According to LAK on r²SCAN geometries, an O atom (bonded to 1 In, 1 Ga and 1 Zn; 3.71 Å from the defect) at an O vacancy (charge +2; the missing O was bonded to 3 In; nearest metals In at 2.3 Å, In at 2.5 Å, In at 2.7 Å, In at 3.2 Å and Ga at 3.5 Å) in amorphous InGaZnO4 cooled from the melt at 270 K/ps (remark: such values missed their lab check; a learned potential made the glass) has a ¹⁷O quadrupolar coupling constant C_Q of 4.03 MHz.